compound, symmetry, case, theory, result
NPbTi2, "P63/mmc, No. 194", (0001) surface plane, r²SCAN, adsorption energy E_ads of Cl at the r2SCAN level -3.50 eV
Al2Co2Ge, "P-3m1, No. 164", "(01-11) surface plane, slab: large", r²SCAN, adsorption energy E_ads of Cl at the r2SCAN level -1.66 eV; *OH adsorption energy ΔE from r2SCAN -1.27 eV; r²SCAN adsorption energy difference ΔE_Cl − ΔE_OH -0.39 eV
Mg4Bi3, P-3m1, "(0001) surface, slab: large", r²SCAN, adsorption energy E_ads of Cl at the r2SCAN level -1.55 eV
Al4Ni5Sb2, "P-3m1, No. 164", "(0001) surface plane, slab: large", r²SCAN, adsorption energy E_ads of Cl at the r2SCAN level 0.23 eV
Al13Cu2Ge2Ni12, "P-3m1, No. 164", (0001) surface plane, r²SCAN, adsorption energy E_ads of Cl at the r2SCAN level -0.31 eV
Au3Mg, "I4/mmm, No. 139", (114) surface plane, r²SCAN, adsorption energy E_ads of Cl at the r2SCAN level -1.05 eV
Ni3Pt5, "P-3m1, No. 164", "(0001) surface plane, slab: large", r²SCAN, adsorption energy E_ads of Cl at the r2SCAN level -0.21 eV
CSiTi2, "P63/mmc, No. 194", "(10-10) surface plane, slab: large", r²SCAN, adsorption energy E_ads of Cl at the r2SCAN level -1.60 eV; *OH adsorption energy ΔE from r2SCAN -1.15 eV; r²SCAN adsorption energy difference ΔE_Cl − ΔE_OH -0.45 eV
Al2Cu3, "I4/mmm, No. 139", "(110) surface plane, slab: large", r²SCAN, adsorption energy E_ads of Cl at the r2SCAN level -0.95 eV